HSE06-D3(BJ)//r2SCAN+rVV10 gives the reaction Al* + F* + HCOOH(g) → Al(HCOO)* + HF(g) at a top Al atom (originally bonded to 5 F) on (11-20)-oriented α-AlF3 (lateral cell area of 1.39 nm²) (remark: not checked against measurements) an energy of reaction for ligand uptake of -0.85 eV.